First-principles data

An In atom (bonded to 5 O; 3.10 Å from the defect) at interstitial H (charge -1; as H on metal; nearest metals In at 1.8 Å, Ga at 2.8 Å, In at 3.1 Å, In at 3.1 Å and Zn at 3.2 Å) in low-density a-InGaZnO4 (ρ = 4.75 g/cm³) was studied in r²SCAN (remark: such values missed their lab check, which had only other elements; a learned potential made the glass; usually not the lowest form at this charge), where its QCC C_Q for In-115 equals 278 MHz and its η (EFG) equals 0.39.

Within GGA-PBEsol, the polar Pca2₁ phase of Hf0.5Zr0.5O2 with 6.25 cat.% Co and compensating vacancies on 3.12% of O sites (fully relaxed at zero stress, one Hf15Zr15Co2O62 special quasirandom structure, uniform switching path that exchanges the polar and spacer layers) (remark: not checked against measurements) is found to have a ferroelectric switching barrier of 46.6 meV per formula unit and a total energy change on polarization reversal with the dopant configuration frozen of 34.5 meV per formula unit.

the Ti-O cleavage reaction in the wet etch of Ti silicate by aqueous OH⁻ (model cluster Ti(OH)3-OSi(OH)3) (1 M etchant, +3 explicit H2O, hydrolytic cleavage) was studied in r2SCAN-D4/SMD//B3LYP-D4 (remark: this method missed its lab check; the vibrations don't confirm a saddle; the metal has fewer neighbors than in many solids, so may react far more easily than its film; the metal may hold too few waters; ωB97M-V's barriers on metals are below measured ones; forms with a further bridge, which can be much lower, were left out), where its largest free energy barrier at 25 °C measured from the reactants or any preceding minimum equals 41.8 kJ mol⁻¹ and its log10 k (Eyring, per bond, k in s⁻¹, 25 °C, 1 M etchant) equals 5.5.

Within r²SCAN, AuPb3 (I-42m) (r2SCAN structure) is found to have a resistivity–mean free path product for transport along a, constant-λ approximation of 25.5 ×10⁻¹⁶ Ω m², a ρλ along the c axis at constant λ of 14.9 ×10⁻¹⁶ Ω m² and a ρ_0λ from the directionally averaged conductivity in the constant-mean-free-path approximation of 20.6 ×10⁻¹⁶ Ω m².

Within rev-vdW-DF2, SiHN(C(CH3)(NCH(CH3)2))(CH(CH3)2) adsorbed on Ni-terminated δ-Ni2Si(100) (axes b < a < c) is found to have a Bader net charge Q_ads of 0.38 e, a work function change upon adsorption at one adsorbate per 1.57 nm² of -1.34 eV and a largest harmonic frequency of the adsorbed species of 3067 cm^-1.

Within r2SCAN with HSE06 band edges, C on Al's site in Al7BN8 (Cm) (an ordered alloy, on the 4b site with 4 N neighbours at a mean 1.90 Å) (remark: this method missed its lab check) is found to have a highest stable defect charge state of 1 e and a lowest stable net charge of -1 e.

the aqueous equilibrium [Ru(H2O)6]³⁺ + C2O4²⁻ ⇌ [Ru(C2O4)(H2O)4]⁺ + 2 H2O (ligand, in any protonation state: oxalate) was studied in r2SCAN-D4/SMD//B3LYP-D4 with 12 explicit outer waters (remark: the same calculation in ωB97M-V/SMD missed its lab check; the method's mean absolute error on like measurements is 1.9 log units), where its lg K for complex formation at 25 °C equals 13.9.

Within optB88-vdW//r2SCAN+rVV10, tricarbonyl(trimethylenemethane)ruthenium adsorbed on bare Pt(111) (1.07 nm² cell) (remark: not checked against measurements; its electronic state is in doubt; the adsorbed molecule has a nearly broken bond) is found to have an adsorption energy of the intact molecule, negative when bound of -3.35 eV.

Within RPBE//rev-vdW-DF2, the surface reaction OH(ads) → H(ads) + O(ads) on hexagonal MoSi2(10-11) with Si termination is found to have a barrier height from the adsorbed reactant to the transition state of 0.94 eV.

The reaction Mo(CO)6 → Mo(CO)5* + CO on TiN(111), with a full layer of F in the places of the next N (0.93 nm² cell, gas at 10 Pa) was studied in transition-state theory on rev-vdW-DF2//r2SCAN+rVV10 (remark: this method missed its lab check on sticking probabilities; the saddle may be that of another motion), where its log10 of the net turnover frequency in s⁻¹ at 150 °C, neglecting competing reactions equals -15.2, its log10 of the net turnover frequency in s⁻¹ at 250 °C, neglecting competing reactions equals -12.0, its log10 of the net turnover frequency in s⁻¹ at 350 °C, neglecting competing reactions equals -9.9 and its log10 of the net turnover frequency in s⁻¹ at 450 °C, neglecting competing reactions equals -8.3.

Off-center C on the Si site in OsSi (Pm-3m, No. 221) was studied in r²SCAN, where its ΔV_rel, 216-site supercell equals 0.8 Å^3, its separation between the defect atom and its nearest Si neighbour equals 1.81 Å, its distance of the C defect atom from the centre of its site equals 1.49 Å and its Bader charge of the C defect atom equals -1.48 e.

Within ωB97X-D3(BJ), gaseous B(tBu)Cl2⁺ (doublet, cation of: (tert-butyl)dichloroborane) is found to have a centre-to-ligand B–C distance of 1.891 Å, a centre-to-ligand B–Cl distance of 1.684 Å, an angle subtended at B by C and Cl of 115 deg and a Cl–B–Cl angle of 131 deg.

The etch step *NbOF + *F → NbOF2(g) (the Nb is an adatom, and takes F from the terrace) on Nb(110) with 7.3×10¹⁴ cm⁻² F adsorbed on the terrace (lateral cell area of 1.23 nm²) was studied in RPBE//r2SCAN+rVV10 (remark: not checked against measurements), where its barrier height equals 0.72 eV and its reverse activation barrier relative to the adsorbed products equals 0.36 eV.

The band of the O-H stretch of OH bonded to Hf (the highest in wavenumber of 3 such; one mode per cell) at the reacting site before the step Hf-O-H* + SiH3(NiPr2) → Hf-O-SiH3* + HNiPr2 (earlier: HfCl4 binds at O-H and loses Cl as HCl, then H2O replaces the grafted group's Cl with OH, releasing HCl (three times)) on α-cristobalite SiO2(101) with 4.9 single silanols per nm² (1.6 nm² cell) was studied in GGA-PBEsol (remark: not checked against measurements; rough, from few k-points), where its infrared band strength per cell, summed over the two in-plane axes equals 76 km/mol.

(Y, P)-codoped t-Hf0.5Zr0.5O2 (P42/nmc) with dopants on 9.38% and 9.38% of cation sites, respectively (relaxed lattice parameters and positions (zero stress), one Hf13Zr13Y3P3O64 SQS, no configurational averaging) was studied in r2SCAN+rVV10 (remark: the tetragonal cell is distorted, and is tetragonal only on average), where its mass density equals 7.517 g cm⁻³ and its effective frequency of the polar lattice vibrations equals 246 cm^-1.

Ti-for-Si substitution at the β-Si3N4(0001)/Si-terminated CoSi2(111) CSL interface (energetically preferred site, 0.49 nm² of interface per solute atom, 4:1 surface cells matched at 0°, mismatch strain of -1.2% and -1.2% taken up by Si3N4) was studied in r²SCAN (remark: an idealized interface, with no sites tried inside the Si3N4), where its shortest Ti-N distance from the solute equals 1.91 Å, its shortest Ti-Co distance from the solute equals 2.37 Å, its shortest Ti-Si distance from the solute equals 2.56 Å, its Bader charge on the Ti solute atom equals 1.57 e and its V_Voronoi of the Ti solute equals 14.4 Å^3.

Within r2SCAN+rVV10, MoCl5 adsorbed on a full inhibitor layer of aniline (bound by aniline + OH* → C6H6N* + H2O; 4.2 per nm²) on amorphous HfO2 film surface with an areal OH density of 6.7/nm² (lateral cell area: 1.19 nm²) (remark: not checked against measurements; one patch of a glass that a learned potential made; the adsorbed precursor is ionized, so this holds only at about one per cell) is found to have an adsorption energy of the intact molecule, negative when bound of -0.94 eV.

Within transition-state theory on rev-vdW-DF2//r2SCAN+rVV10, the etch step *La + *OH + HBr(g) → *La-Br + H2O(g) (HBr turning OH into H2O) on hydroxylated hexagonal La2O3(0001), with 10.0 OH per nm² (lateral cell area of 1.20 nm²) (remark: not checked against measurements; a higher saddle may lie on the way; a lower path may exist; the products lie above the transition state; the saddle covers only a later part of the step; the saddle may be that of another motion; the surface has many forms, and lower ones may exist; the surface is metastable, as it has a lower form) is found to have a log k (k in s⁻¹) for barrier crossing from the initial state at 25 °C of 0.7, a log k (k in s⁻¹) for barrier crossing from the initial state at 250 °C of 6.0 and a log k (k in s⁻¹) for barrier crossing from the initial state at 600 °C of 8.8.

Within r2SCAN+rVV10, a surface W atom (bonded to 10 W, and to 2 C of the adsorbate; 0.2 Å above the adsorbate-free surface's top heavy atom; one of 2 alike) beside intact adsorbed Mo(CO)6 on uncovered (110) face of tungsten (0.88 nm⁻² coverage) (remark: at best metastable, as a reacted form is lower) is found to have a shortest W–W bond length of 2.72 Å, a length of the longest tungsten–tungsten bond of 3.25 Å, a minimum substrate–adsorbate bond length d(W–C) of 2.35 Å and a longest surface–adsorbate W–C bond of 2.36 Å.

the surface step RuCl4* + Si* → RuCl3* + SiCl* on the (0001) face of ruthenium was studied in r2SCAN+rVV10//rev-vdW-DF2 (remark: the same calculation in rev-vdW-DF2 missed its lab check; close to its periodic image, so may depend on the cell's size), where its activation barrier with respect to the separately adsorbed reactants equals 1.11 eV.

Within r²SCAN, an O vacancy with added 2 H near the interface of Si4O5N2 on Si(001) (0.3 Å into the amorphous Si4O5N2 from interface 1) (remark: one site in one model; not checked against measurements) is found to have a binding energy against dissociation into 2 free H atoms (positive = bound), with charge 0 conserved of 5.23 eV, a binding energy (positive if bound) relative to 2 free H atoms (Fermi level at the VBM of Si) of 5.23 eV, a binding energy (positive if bound) relative to 2 free H atoms (Fermi level at mid-gap of Si) of 5.23 eV and a binding energy (positive if bound) relative to 2 free H atoms (Fermi level at the CBM of Si) of 5.23 eV.

a freestanding Al2O3 thin film with (001) surfaces and 8 cation layers derived from the bulk θ structure (C2/m) (indexing cell: 11.8 × 2.9 × 5.6 Å, adsorbates: none) was studied in LDA on r2SCAN+rVV10 geometries (remark: not checked against measurements), where its specific surface energy (mean of both faces) equals 2.2 J/m², its energy relative to the bulk α (corundum, R-3c) phase equals 418.4 meV per cation, its energy of the crystal that it was cut from relative to the bulk α (corundum, R-3c) phase equals 127.8 meV per cation and its vacuum-level difference ΔE_vac between the two sides (absolute value) equals 0.00 eV.

Within HSE06 (partly with r2SCAN force constants) + T-matrix and Boltzmann transport, the Nb_Zn defect in wurtzite ZnO (N_defect = 1e20 cm^-3, charge state +3, free-carrier scattering omitted) (remark: the same calculation in r2SCAN missed its lab check on dopants that give free carriers; the defect's scattering is probably a little low; the change in the bonds probably reaches beyond the atoms calculated) is found to have an average rate of phonon scattering by defects at 1.5 THz of 9.9 ns⁻¹, an average rate of phonon scattering by defects at 2 THz of 43 ns⁻¹, an average rate of phonon scattering by defects at 3 THz of 120 ns⁻¹ and an average rate of phonon scattering by defects at 4 THz of 110 ns⁻¹.

Within rev-vdW-DF2, the (310) surface of CoSi (P213) (outer planes as cut: Si/Co/Co/Si at depths of 0.0/0.1/0.2/0.3 Å) (remark: not checked against measurements) is found to have a specific surface energy of 2.3 J/m².

Within optB88-vdW//rev-vdW-DF2, CH3NC(CH3)N/ScSi(010) (Sc/Si-terminated, axis convention c < a < b) (remark: the same calculation in rev-vdW-DF2 missed its lab check; the program warned about an electronic state) is found to have a formation energy taking CH4(g), NH3(g) and H2(g) as reference states of 1.40 eV.

the gas-phase dissociation InMe(NMe2)2⁻ → InMe(NMe2) + NMe2⁻ was studied in ωB97M-V//ωB97X-D3(BJ) (remark: not checked against measurements), where its dissociation energy at 0 K equals 2.56 eV.

The Sn_Ga defect in zinc-blende GaAs (q = +1, no scattering by free electrons or holes) was studied in PBEsol (partly with r2SCAN force constants) + T-matrix and Boltzmann transport (remark: the same calculation in r2SCAN missed its lab check on dopants that give free carriers; the defect's scattering is probably a little low), where its k_L (300 K, defect conc. 1e17 cm⁻³) equals 35.9 W/mK, its k_L (300 K, defect conc. 1e18 cm⁻³) equals 35.8 W/mK, its lattice heat conductivity for 1 × 10¹⁹ defects per cubic centimeter at 300 K equals 35.0 W/mK, its κ_ph (T = 300 K, N_def = 1 × 10²⁰ cm⁻³) equals 29.5 W/mK and its lattice thermal conductivity at 300 K for a defect concentration of 1 × 10²¹ cm⁻³ equals 17.1 W/mK.

Within r2SCAN + T-matrix and Boltzmann transport, Fe on Si's site in beta-Si3N4 (P63/m) (charge -1, 5 unpaired electrons, no free-carrier scattering, averaged over directions) (remark: this method missed its lab check on dopants that give free carriers; the defect's scattering is probably a little low; leaves out scattering by the defect's spin or reorientation; this method makes the pure crystal's conductivity far too high; a defect's relative effect may be much too large) is found to have a defect density threshold for 10% suppression of κ_ph at T = 300 K of 5.2e+18 cm⁻³ and a defect density threshold for 50% suppression of κ_ph at T = 300 K of 8e+19 cm⁻³.

Within rev-vdW-DF2//r2SCAN+rVV10, the reaction PH3(g) → PH2* + H* (dissociative adsorption; PH2 goes to the Ge atom and H to the Sn atom) at the two atoms of one dimer (bare Ge and bare Sn) on otherwise H-covered Ge(001) with a (2×1) reconstruction (2.56 nm² slab cell) (remark: r2SCAN+rVV10 missed its lab check on barriers) is found to have an energy barrier measured from the adsorbed state of 1.03 eV, a transition state energy with respect to the isolated reactants of 0.19 eV and an activation energy of the reverse reaction of 1.16 eV.

the polar Pca2₁ phase of HfO2 with 3.12 cat.% Sr and compensating vacancies on 1.56% of O sites ((111) film, +1% biaxial strain, Hf31SrO63 SQS cell, single domain, axis 1 = long axis, axis 3 ∥ P (fluorite reference)) was studied in DFT-LDA (remark: not checked against measurements), where its second-order elastic constant C44 equals 89 GPa, its second-order elastic constant C55 equals 86 GPa and its second-order elastic constant C66 equals 122 GPa.

Within ωB97M-V/SMD//B3LYP-D4, the first intermediate in the aqueous cleavage of the Ge-N bond of Ge(OH)3-NHGe(OH)3 (a cluster model of the oxidised surface of a nitride of Ge) by HF (3 further explicit waters, etchant at 1 mol/L, associative path; at this point: adduct) is found to have a Wiberg bond index of the Ge–N bond to the leaving group of 0.76, an IAO partial charge of the central Ge of 1.71 e, an IAO atomic charge on the departing N atom of -1.09 e and a WBI of the newly formed Ge–F bond of 0.43.

Within r2SCAN+rVV10//rev-vdW-DF2, the reaction IrCp(CO)2(g) + 9/4 H2(g) → Ir(s) + 3/4 CpH(g) + 2 CO(g) + 5/4 CH4(g) (remark: this method missed its lab check, putting depositions too far uphill) is found to have an electronic contribution to the reaction energy of -0.41 eV, a reaction Gibbs energy at 200 °C with all gaseous species at partial pressures of 1 bar of -0.87 eV, a reaction Gibbs energy at 300 °C with all gaseous species at partial pressures of 1 bar of -1.02 eV and a reaction Gibbs energy at 400 °C with all gaseous species at partial pressures of 1 bar of -1.15 eV.